First-principles data

LuNbO$_{4}$ (lutetium niobate) [I4$_{1}$/amd] by DFT-PBEsol => formation energy per atom -3.12 eV per atom
WNbS$_{2}$Se$_{2}$ [P3m1], selenium-site nitrogen (N$_{Se}$) (next to 3 Nb), 1-in-8 replacement by DFT-r2SCAN (remark: doubtful: it includes the strain energy of another functional's geometry) => substitution energy E$_{sub}$ 0.90 eV
LiOH (lithium hydroxide) [P4/nmm], free-standing 2D crystal, N = 2 layers by PBEsol+D3(BJ) => computed band-gap energy 3.91 eV
Hf$_{4}$CN$_{3}$ [Pm$\bar{3}$m] by PET-MAD-S 1.6 (machine-learned potential) => volume per atom 11.8 Å³ per atom
Bi2Sb2STe5 [Pm], sheet, 1 layer by MACE-MPA-0+D3(BJ) (machine-learned potential) => cleavage energy E$_{cl}$ 0.42 J/m^2
willemite-II Si3N4 [I-43d], neutral H interstitial, 28-atom cell, Si-rich by DFT-PBEsol => ΔE$_{f}$ 2.94 eV
FeNi$_{2}$ intermetallic [I4/mmm], (110) facet, t$_{film}$ = 7.1 Å by AM05 => average DOS within approximately ±0.2 eV of the Fermi level 1.119 states/eV per atom, maximum local spin moment 3.016 Bohr magnetons
ordered W$_{0.4}$Mo$_{0.6}$ [C2/m], (100) facet, t$_{film}$ = 10.5 Å by DFT-r2SCAN (remark: doubtful: it includes the strain energy of another functional's geometry) => surface energy per unit area 3.54 J/m^2
Cu$_{2}$GeSe$_{3}$ (copper germanium selenide) [Cc], (010) facet, t$_{film}$ = 17.6 Å by DFT (LDA) => CBM depth below vacuum 4.85 eV
ordered W$_{0.5}$Mo$_{0.5}$SeTe [P3m1], tungsten-site antimony (Sb$_{W}$) (next to 6 Se), doped with 16.7% antimony by rVV10 (remark: doubtful) => net magnetic moment of the simulation cell (spin only) 0.169 Bohr magnetons, maximum local spin moment 0.047 Bohr magnetons
In3GaSb2P2 [Amm2] by MACE-MPA-0 (machine-learned potential) => K$_{0}$ 50 GPa
TaSi$_{2}$ (tantalum disilicide), thin film exposing the (001) face, thickness ~9 Å, Zr replacing the outermost Ta atoms by DFT-PBE => average DOS within approximately ±0.2 eV of the Fermi level 0.562 states/eV per atom
GaAs, (110) film, about 10 Å thick, with Sb for the outermost As by DFT-PBE => ionisation energy 4.45 eV
CrSiTe$_{3}$ (chromium silicon telluride), free-standing 2D crystal by DFT-PBE => CBM depth below vacuum 4.34 eV
SnSi$_{4}$C$_{3}$Ge$_{2}$ [P3m1], (11$\bar{2}$0) facet, t$_{film}$ = 3.5 Å by PBE+D3(BJ) (remark: doubtful: it includes the strain energy of another functional's geometry) => surface energy per unit area 0.74 J/m^2
InAlO$_{3}$ (indium aluminum oxide) [R3c], (11$\bar{2}$0) facet, t$_{film}$ = 5.2 Å by DFT-PBEsol => surface energy per unit area 1.28 J/m^2
HfTi$_{2}$N$_{3}$ (hafnium titanium nitride) [P$\bar{3}$m1], (10$\bar{1}$0) facet, t$_{film}$ = 10.7 Å by DFT-PBE => nearest-neighbor distance averaged over all atoms 2.060 Å, distance between the top and bottom atomic planes of the slab 9.482 Å, min. internuclear distance 1.963 Å
Sn3Bi2 [P-3m1], (0001) surface, 14.0 Å film by r2SCAN+SOC (remark: doubtful: the k-mesh, or the interpolation on it, may be too coarse) => average DOS within approximately ±0.2 eV of the Fermi level 0.552 states/eV per atom
Fe$_{3}$Si (triiron silicide) [Fm$\bar{3}$m], (110) facet, t$_{film}$ = 5.9 Å by DFT-PBEsol => magnetization M 1.55 μB per atom
CaGa2C2 [P2/m] by DFT-PBE => formation energy per atom 0.53 eV per atom
Ge2SeTe [P21/m], sheet, 1 layer by HSE06@PBE => CBM depth below vacuum 3.47 eV
Al$_{2}$CO (aluminum monoxycarbide) [P$\bar{6}$m2], (11$\bar{2}$0) facet, t$_{film}$ = 5.2 Å by optB88-vdW (remark: doubtful: it includes the strain energy of another functional's geometry) => surface energy per unit area 1.50 J/m^2
GeSiN$_{2}$O [Cc], (010) facet, t$_{film}$ = 8.5 Å by HSE06@PBE => computed band-gap energy 3.62 eV
SnSO4 [Pnma], sheet, 1 layer by DFT (LDA) => CBM depth below vacuum 3.79 eV